Simulation summary

Task: estimate the rev-vdW-DF2 result for the band of the antisymmetric N-H stretch of hydrogen-bonded NH2 bonded to Hf and Si (one mode per cell) at the reacting site after the step N-H* + HfCl4 → N-HfCl3* + HCl on β-Si<sub>3</sub>N<sub>4</sub>(0001) surface terminated with 6.0 NH<sub>2</sub> and 6.0 NH per nm² (1.5 nm² supercell) (remark: the product may have lower forms).
Answer: mean bond distance of the stretching bonds 1.029 Å

Task: estimate the r²SCAN+rVV10 result for a shorted capacitor of wurtzite ZnO (0001) between WSi2(110) electrodes (8 cation planes thick, tetragonal WSi2 strained to fit the film, abrupt single-domain model, planes counted from the interface that the polarization points away from) (remark: not checked against measurements; the electrode is strained by up to 5.8%).
Answer: Bader charge averaged over the cations in cation plane 1 1.24 e, Bader charge averaged over the cations in cation plane 2 1.26 e, Bader charge averaged over the cations in cation plane 3 1.26 e, Bader charge averaged over the cations in cation plane 4 1.27 e, Bader charge averaged over the cations in cation plane 5 1.27 e and Bader charge averaged over the cations in cation plane 6 1.27 e

Q: What does HSE06//r²SCAN+rVV10 give for the reaction NH2(surface) + 1/2 Br2(g) → Br(surface) + 1/2 N2(g) + H2(g) on AlN(10-10) with one NH<sub>2</sub> on each top Al and one H on each top N, after 4.3 NH<sub>2</sub> per nm² are replaced by Br (surface unit cell of 0.93 nm²) (remark: not checked against measurements)?
A: The average ΔE of reaction over the coverage range from zero to the present coverage is -0.28 eV.

Task: estimate the rev-vdW-DF2 result for a cluster of 4 Fe atoms on a single layer of 1T-HfS<sub>2</sub> (unreacted with the surface) (remark: the same calculation in r2SCAN+rVV10 missed its lab check).
Answer: energy of the heaped or upright form relative to the flat-lying form 1.10 eV

Task: estimate the r²SCAN with half a core hole result for an O atom (of a hydroxyl; neighbours Ga at 1.88 Å (which has 4 O), Ga at 1.96 Å (5 O); H at 0.982 Å; 0.98 Å from the defect) at interstitial H (charge +1; as a hydroxyl; nearest metals Ga at 2.5 Å, Ga at 2.5 Å, Ga at 2.7 Å, Ga at 2.9 Å and Ga at 3.1 Å) in amorphous Ga<sub>2</sub>O<sub>3</sub> (spectral broadening 1 eV, measured ZnO peak used as the energy calibration standard) (remark: not checked against measurements; a learned potential made the glass).
Answer: oxygen K-edge photoabsorption cross section at peak 1 of 4 0.95 Mb, O K-edge XAS peak cross-section (peak 2 of 4) 1.26 Mb, σ<sub>abs</sub> at the 3rd of 4 O K-edge peaks 0.70 Mb and maximum cross-section of the 4th of 4 peaks in the O K-edge absorption spectrum 0.70 Mb

Q: What does TASK on r²SCAN geometries give for Pmc2₁ MgZnO<sub>2</sub> with an Zr-for-Mg substitution level of 3.12% (6.6×10²⁰ cm⁻³) (ordered alloy, periodically repeated neutral dopants, lattice constants fixed at the undoped r2SCAN values, no SOC) (remark: not checked against measurements)?
A: The mean energy of the lowest Zr d level in the conduction band above the valence band edge is 5.23 eV, the bottom edge of the lowest conduction-band Zr d level, measured from the VBM is 5.13 eV, the top of the lowest Zr d level in the conduction band above the valence band edge is 5.30 eV, the filling fraction of the lowest-lying Zr d state in the conduction band is 0.0 % and the share on Zr of the lowest Zr d level in the conduction band is 76 %.

Q: What does DD-PBE0 on HSE06 geometries give for La incorporated on the Zr sublattice complexed with La incorporated on the Zr sublattice in zircon-type ZrSiO<sub>4</sub> (charge +2, spin 2, about C2 symmetry, nucleus: Zr with 8 O at 2.05 to 2.30 Å, 2.11 Å from the atom with the most spin, mean of 2 alike) (remark: the defect's images may have set the spin's place; the isotropic part lacks core polarization)?
A: The Zr-91 spin-dipolar hyperfine constant A<sub>dip</sub> (A∥ = A<sub>iso</sub> + 2A_dip) is 0.13 MHz.

Task: estimate the rev-vdW-DF2 result for the band of the C-H stretch of CH bonded to two C and Ir (4 modes per cell) at the reacting site after the step O-H* + Ir(MeCp)(chd) → O-Ir(chd)* + MeCpH (chd = 1,3-cyclohexadiene) on α-cristobalite SiO2(101) with 4.9 single silanols per nm² (1.6 nm² cell) (remark: such values missed their lab check in r2SCAN+rVV10; the product may have lower forms).
Answer: harmonic band position averaged over modes with intensities as weights 3062 cm^-1